According to PBEsol ΔSCF on r2SCAN+rVV10 geometries, a surface Al atom (bonded to 4 O; 2.4 Å below the adsorbate-free surface's top heavy atom) beside reacted ZrCl4 (split into Cl3Zr (on Al and O) and Cl (on Al)) on clean amorphous Al2O3 surface (θ = 0.90 nm⁻²) (remark: its lab check passed, but had no case like this; one small patch, and a learned potential made the glass; its calibration, in a metal, may not carry over; other products may be lower) has an Al 2p3/2 BE (vs. E_vac of the adsorbate-free surface, one-point calibration to experiment) of 80.18 eV. According to RPBE ΔSCF on r2SCAN+rVV10 geometries, a surface Al atom (bonded to 6 Al, and to Cl and W of the adsorbate; 0.3 Å above the adsorbate-free surface's top heavy atom) beside the adsorbed product of the step WCl5 → WCl4* + Cl* on pristine aluminum (111) substrate (θ = 0.91 nm⁻²) (remark: its lab check passed, but had no case like this; the product may have lower forms) has an EB(Al 2p3/2) (EF = 0, calibrated to one experimental line) of 73.19 eV and an Al 2p3/2 CLS relative to the substrate component of 0.55 eV. According to PBEsol ΔSCF on r2SCAN+rVV10 geometries, a surface Al atom (bonded to 3 N and F; 1.8 Å below the adsorbate-free surface's top heavy atom) beside intact adsorbed HNMe2 on F/AlN(0001) at θ = 0.75 F per surface Al (θ = 1.00 nm⁻²) (remark: its lab check passed, but had no case like this; the slab has an unscreened polarization field; the slab's own field lowers the top's lines by roughly 0.55 eV against the substrate's; its calibration, in a metal, may not carry over; a bond of the surface opens) has an Al 2p3/2 BE (vs. E_vac of the adsorbate-free surface, one-point calibration to experiment) of 80.65 eV.